Crystal; Space group; System; Method; Result
Hg₃S₂Se; #36; at the lattice parameters of Cd₃S₂Se; HSE; theoretical bandgap energy 0.32 eV
BaHfP2O8; C2/m; -; GGA-PBEsol; volume per atom 14.8 Å^3/atom
ordered Hf₀.₅Zr₀.₂₅Ti₀.₂₅N; #99; -; PET-OMat-S (machine-learned potential); bulk modulus 248 GPa
GaBP₂; #156; +3% (0001) biaxial strain, out-of-plane dimension fixed; GGA-PBEsol; theoretical bandgap energy 0.25 eV